Calculated properties

tetragonal P8 Pb1 Zn1 (No. 129), temperature: 600, doping: 19 by a constant relaxation time in r2SCAN with spin-orbit coupling => Seebeck coefficient with 10¹⁹ electrons per cm³ at 600 K from the bands alone -157 μV/K, Seebeck coefficient with 10¹⁹ holes per cm³ at 600 K from the bands alone 181 μV/K
orthorhombic Hg1 S1 (No. 62), temperature: 600, bands: hse06, doping: 19 by Boltzmann transport at a constant relaxation time (r2SCAN's bands fitted to HSE06's, with spin-orbit coupling) => Seebeck coefficient with 10¹⁹ electrons per cm³ at 600 K from the bands alone -443 μV/K, conductivity mass with 10¹⁹ electrons per cm³ at 600 K 0.47 mₑ, complexity factor with 10¹⁹ electrons per cm³ at 600 K 6.2, peak power factor with electrons at 600 K for 10 fs 50.1 μW/(cm K²), peak power factor with electrons at 600 K for 10 fs along the best axis 86.3 μW/(cm K²), ratio of the best axis's peak power factor with electrons at 600 K to the worst axis's at that doping 13.4
orthorhombic Cu1 Hf1 Se3 Tl1 (No. 63), temperature: 600, bands: hse06, doping: 19 by Boltzmann transport at a constant relaxation time (r2SCAN's bands fitted to HSE06's, without spin-orbit coupling) => Seebeck coefficient with 10¹⁹ electrons per cm³ at 600 K from the bands alone -486 μV/K, conductivity mass with 10¹⁹ electrons per cm³ at 600 K 0.61 mₑ, complexity factor with 10¹⁹ electrons per cm³ at 600 K 6.8, peak power factor with electrons at 600 K for 10 fs 52.5 μW/(cm K²), peak power factor with electrons at 600 K for 10 fs along the best axis 150.4 μW/(cm K²), ratio of the best axis's peak power factor with electrons at 600 K to the worst axis's at that doping 48.0
cubic Ca6 H1 N1 Sn2 (No. 225), temperature: 600, doping: 19 by a constant relaxation time in r2SCAN with spin-orbit coupling => Seebeck coefficient with 10¹⁹ electrons per cm³ at 600 K from the bands alone -283 μV/K, Seebeck coefficient with 10¹⁹ holes per cm³ at 600 K from the bands alone 401 μV/K
Hg2W3MoSe6S2 (P-3m1), temperature: 600, bands: hse06, doping: 19 by Boltzmann transport at a constant relaxation time (r2SCAN's bands fitted to HSE06's, with spin-orbit coupling) => Seebeck coefficient with 10¹⁹ electrons per cm³ at 600 K from the bands alone -475 μV/K, conductivity mass with 10¹⁹ electrons per cm³ at 600 K 0.40 mₑ, complexity factor with 10¹⁹ electrons per cm³ at 600 K 11.5, peak power factor with electrons at 600 K for 10 fs 76.3 μW/(cm K²), peak power factor with electrons at 600 K for 10 fs along the best axis 104.4 μW/(cm K²), ratio of the best axis's peak power factor with electrons at 600 K to the worst axis's at that doping 5.1
tetragonal Al2 Au3 Cu1 Ga2 Te8 (No. 81), temperature: 600, bands: hse06, doping: 19 by Boltzmann transport at a constant relaxation time (r2SCAN's bands fitted to HSE06's, with spin-orbit coupling) => Seebeck coefficient with 10¹⁹ electrons per cm³ at 600 K from the bands alone -118 μV/K, conductivity mass with 10¹⁹ electrons per cm³ at 600 K 0.12 mₑ, complexity factor with 10¹⁹ electrons per cm³ at 600 K 0.8, peak power factor with electrons at 600 K for 10 fs 3.4 μW/(cm K²), peak power factor with electrons at 600 K for 10 fs along the best axis 3.4 μW/(cm K²), ratio of the best axis's peak power factor with electrons at 600 K to the worst axis's at that doping 1.0
KPb4LaSe6 (I41/amd), temperature: 600, bands: hse06, doping: 19 by Boltzmann transport at a constant relaxation time (r2SCAN's bands fitted to HSE06's, with spin-orbit coupling) => Seebeck coefficient with 10¹⁹ electrons per cm³ at 600 K from the bands alone -312 μV/K, conductivity mass with 10¹⁹ electrons per cm³ at 600 K 0.28 mₑ, complexity factor with 10¹⁹ electrons per cm³ at 600 K 2.8, peak power factor with electrons at 600 K for 10 fs 17.9 μW/(cm K²), peak power factor with electrons at 600 K for 10 fs along the best axis 25.9 μW/(cm K²), ratio of the best axis's peak power factor with electrons at 600 K to the worst axis's at that doping 13.8
tetragonal Ga3 In3 Te14 Tl2 (No. 82), temperature: 600, bands: hse06, doping: 19 by Boltzmann transport at a constant relaxation time (r2SCAN's bands fitted to HSE06's, with spin-orbit coupling) => Seebeck coefficient with 10¹⁹ electrons per cm³ at 600 K from the bands alone -303 μV/K, conductivity mass with 10¹⁹ electrons per cm³ at 600 K 0.38 mₑ, complexity factor with 10¹⁹ electrons per cm³ at 600 K 1.6, peak power factor with electrons at 600 K for 10 fs 10.2 μW/(cm K²), peak power factor with electrons at 600 K for 10 fs along the best axis 13.7 μW/(cm K²), ratio of the best axis's peak power factor with electrons at 600 K to the worst axis's at that doping 4.2